First-principles data

## ordered Mg0.5Zn0.5Ag in Fm-3m, Pb_{Mg}, 1 in 8
DFT-HSE06 results
D(E) averaged from about 0.4 eV below to about 0.4 eV above EF: 0.231 states/eV per atom

## Heusler Co2MnGa
r2SCAN+SOC results
D(E) averaged from about 0.4 eV below to about 0.4 eV above EF: 0.787 states/eV per atom
largest local magnetic moment (spin contribution): 3.035 Bohr magnetons
magnitude of the largest atomic orbital magnetic moment: 0.012 Bohr magnetons
expt.: ordered moment = 3 μB (L21, for Mn)

## CaNiGe (calcium nickel germanide) in P4/nmm
optB88-vdW results
D(E) averaged from about 0.4 eV below to about 0.4 eV above EF: 0.741 states/eV per atom

## L12 VPd3
PBEsol+SOC results
D(E) averaged from about 0.4 eV below to about 0.4 eV above EF: 1.051 states/eV per atom
largest local magnetic moment (spin contribution): 1.303 Bohr magnetons
magnitude of the largest atomic orbital magnetic moment: 0.024 Bohr magnetons

## Ta4FeP in P4/mcc, Ni substituting for Fe, 1 in 4
DFT-r2SCAN results
D(E) averaged from about 0.4 eV below to about 0.4 eV above EF: 0.707 states/eV per atom

## Ca2PtAl3 in P63/mmc
optB88-vdW results
D(E) averaged from about 0.4 eV below to about 0.4 eV above EF: 0.360 states/eV per atom

## Ta3NbV6Si6 in Amm2, W substituting for Ta (next to 5 Si, 2 Ta and 8 V), 1 in 6
r2SCAN+SOC results
D(E) averaged from about 0.4 eV below to about 0.4 eV above EF: 0.650 states/eV per atom

## Y4As3Te in Pmmm
SOGGA results
D(E) averaged from about 0.4 eV below to about 0.4 eV above EF: 0.249 states/eV per atom

## VTa2NbC4 (vanadium tantalum niobium carbide) in R3m, v_{Nb}^0, 32-atom cell
AM05 results
D(E) averaged from about 0.4 eV below to about 0.4 eV above EF: 0.356 states/eV per atom

## LaZnSi in P-6m2
DFT-HSE06 results
D(E) averaged from about 0.4 eV below to about 0.4 eV above EF: 0.504 states/eV per atom

## Co2AlSi2 (cobalt aluminum silicide) in P-3m1, W_{Co}, 1 in 12
GAM results
D(E) averaged from about 0.4 eV below to about 0.4 eV above EF: 0.414 states/eV per atom

## TaWSSe3 in P-6m2, Bi_{Ta}, 1 in 6
r2SCAN+rVV10 results
D(E) averaged from about 0.4 eV below to about 0.4 eV above EF: 0.314 states/eV per atom

## intermetallic Cu3In2 in P-3m1, V_{In}^0, 45-atom cell
r2SCAN+D3(BJ)-ATM+SOC results
remark: doubtful
D(E) averaged from about 0.4 eV below to about 0.4 eV above EF: 0.240 states/eV per atom

## infinite-layer CaCuO2, Mo_{Cu}, 1 in 8
DFT-HSE06 results
D(E) averaged from about 0.4 eV below to about 0.4 eV above EF: 0.124 states/eV per atom

## Ti3Ge (titanium germanide) in I4/mmm, Al_{Ge}, 1 in 9
MS-B86bl results
D(E) averaged from about 0.4 eV below to about 0.4 eV above EF: 1.031 states/eV per atom

## Ta13Nb3 in Amm2, neutral Ta vacancy (site 3 of 7), 32-atom cell
DFT-HSE06 results
remark: doubtful
D(E) averaged from about 0.4 eV below to about 0.4 eV above EF: 0.959 states/eV per atom